{"compound": "BaGe2PN5", "space_group": "No. 33", "method": "HSE", "computed band gap [eV]": 3.2}